Computed values

Task: estimate the DFT-PBEsol result for C15 ThOs₂.
Answer: DOS within ~0.2 eV of EF 0.849 states/eV per atom, Hill shear modulus 32.65 GPa, Young's modulus (Voigt–Reuss–Hill average) 93.54 GPa, C11 270.6 GPa, C12 210.6 GPa and C44 34.54 GPa

Q: What does DFT-PBE give for Pb₂RuNbO₆ (space group P4/mbm)?
A: The density is 8.870 g/cc, the mean nearest-neighbour (NN) spacing is 2.107 Å, the lattice parameter a is 5.714 Å and the cell parameter along the c axis is 8.078 Å.